When the reaction O-H* + B2H6 → O-BH2* + BH3* + H2 (with further changes of bonds) on methylated a-SiO2 (SiOCH model) with 2.8 Si-CH3 and 1.4 OH per nm² (lateral cell area 1.45 nm², under 10 Pa of gas) is calculated with transition-state theory on r²SCAN+rVV10 (remark: this method missed its lab check on sticking probabilities; one patch of a glass that a learned potential made; other bonds change too; the slab may have a lower form), the log10 of the net rate per site in s⁻¹ at 150 °C, ignoring competing reactions is -7.7, the log10 of the net rate per site in s⁻¹ at 250 °C, ignoring competing reactions is -6.0, the log10 of the net rate per site in s⁻¹ at 350 °C, ignoring competing reactions is -4.8 and the log10 of the net rate per site in s⁻¹ at 450 °C, ignoring competing reactions is -3.9.
When the reaction MoO2(acac)2 → C10H13MoO6* + H* (by C-H scission; MoO2(acac)2 = bis(acetylacetonato)dioxomolybdenum) on bare W(110) (1.48 nm² cell, gas at 10 Pa) is calculated with transition-state theory on r²SCAN+rVV10 (remark: this method missed its lab check on sticking probabilities; other bonds change too; the adsorbed molecule has a nearly broken bond), the log10 of the net rate per site in s⁻¹ at 150 °C, ignoring competing reactions is 4.2, the log10 of the net rate per site in s⁻¹ at 250 °C, ignoring competing reactions is 4.1, the log10 of the net rate per site in s⁻¹ at 350 °C, ignoring competing reactions is 4.1 and the log10 of the net rate per site in s⁻¹ at 450 °C, ignoring competing reactions is 4.0.
We ran transition-state theory on optB88-vdW//r²SCAN+rVV10 on the reaction CH3O3S* + H* → MeSO3H at a full inhibitor layer of methanesulfonic acid (bound by MeSO3H + NH2* → CH3SO3* + NH3; 3.4 per nm²) on a-Si3N4 with 4.3 NH2/nm² and 4.3 NH/nm² (A = 1.16 nm² per cell) (remark: r2SCAN+rVV10 missed its lab check on layers' densities and losses; a lower path may exist; its edge-sharing tetrahedra may be unusually reactive; one patch of a glass that a learned potential made; the loss may only thin the layer; the slab has a lower form) and found that its log10 of the net rate per site in s⁻¹ at 150 °C, ignoring competing reactions is -31.0, its log10 of the net rate per site in s⁻¹ at 250 °C, ignoring competing reactions is -21.6, its log10 of the net rate per site in s⁻¹ at 350 °C, ignoring competing reactions is -15.2 and its log10 of the net rate per site in s⁻¹ at 450 °C, ignoring competing reactions is -10.6.
We ran transition-state theory on r²SCAN+rVV10 on the reaction Hf(NMe2)4 → HfC8H24N4(H)* (in which the surface's O-H bond parts, with what it took from the surface in brackets; Hf(NMe2)4 = tetrakis(dimethylamido)hafnium) at a full inhibitor layer of benzenethiol (bound by PhSH + OH* → C6H5S* + H2O; 4.2 per nm²), less one molecule per cell, on amorphous HfO2 surface bearing 6.7 OH groups per nm² (lateral cell area 1.19 nm², under 10 Pa of gas) (remark: not checked against measurements; an unconfirmed saddle; one patch of a glass that a learned potential made; the product can fall back, so it assumes a further step that takes 1 s; with estimated vibrations) and found that its log10 of the net rate per site in s⁻¹ at 150 °C, ignoring competing reactions is -2.3, its log10 of the net rate per site in s⁻¹ at 250 °C, ignoring competing reactions is -5.9 and its log10 of the net rate per site in s⁻¹ at 350 °C, ignoring competing reactions is -8.3.
When the reaction Ru(tmm)(CO)3 → Ru(tmm)(CO)2* + CO* (Ru(tmm)(CO)3 = tricarbonyl(trimethylenemethane)ruthenium) at a full inhibitor layer of butanal (bound by butanal → C4H7O* + ½ H2; 5.9 per nm²), less one molecule per cell, on Mo(110) (clean surface) (lateral cell area 1.54 nm², under 10 Pa of gas) is calculated with transition-state theory on r²SCAN+rVV10 (remark: not checked against measurements; a spectator ligand has slipped on or left its metal; from a constrained structure, not a true saddle; the inhibitors move aside, over an unknown barrier; the top may be a constrained point on the way into the layer; with estimated vibrations), the log10 of the net rate per site in s⁻¹ at 150 °C, ignoring competing reactions is -21.2, the log10 of the net rate per site in s⁻¹ at 250 °C, ignoring competing reactions is -17.7 and the log10 of the net rate per site in s⁻¹ at 350 °C, ignoring competing reactions is -15.5.
When the reaction Ru(tmm)(CO)3 → C7H5O3Ru* + H* (by C-H scission; Ru(tmm)(CO)3 = tricarbonyl(trimethylenemethane)ruthenium) at a full inhibitor layer of 1,3-dimethylimidazol-2-ylidene (bound by IMe → C5H7N2* + ½ H2; 3.8 per nm²), less one molecule per cell, on Ru(0001) (clean surface) (lateral cell area 1.57 nm², under 10 Pa of gas) is calculated with transition-state theory on r²SCAN+rVV10 (remark: not checked against measurements; assumes that the H is carried off; from a constrained structure, not a true saddle; the top may be a constrained point on the way into the layer; with estimated vibrations), the log10 of the net rate per site in s⁻¹ at 150 °C, ignoring competing reactions is -0.6, the log10 of the net rate per site in s⁻¹ at 250 °C, ignoring competing reactions is -0.8 and the log10 of the net rate per site in s⁻¹ at 350 °C, ignoring competing reactions is -0.8.
We ran transition-state theory on HSE06-D3(BJ)//r²SCAN+rVV10 on the reaction [C2H5O]* + Hf(NMe2)4 → NMe2* + [C2H5O]Hf(NMe2)3 (Hf(NMe2)4 = tetrakis(dimethylamido)hafnium) at a full inhibitor layer of ethanol (bound by EtOH + OH* → C2H5O* + H2O; 5.4 per nm²) on amorphous Al2O3 surface bearing 7.2 OH groups per nm² (lateral cell area 1.11 nm², under 10 Pa of gas) (remark: not checked against measurements; from a constrained structure, not a true saddle; in the adsorbed product the ligand only bridges to the surface; one patch of a glass that a learned potential made; the products lie above the transition state; the separated products may be too high; the slab has a lower form; with estimated vibrations) and found that its log10 of the net rate per site in s⁻¹ at 150 °C, ignoring competing reactions is -11.3, its log10 of the net rate per site in s⁻¹ at 250 °C, ignoring competing reactions is -10.2 and its log10 of the net rate per site in s⁻¹ at 350 °C, ignoring competing reactions is -9.4.